Simulation summary

According to HSE06, AlScInN3 (space group P2/m) has a mean atomic volume of 10.8 Å³ per atom.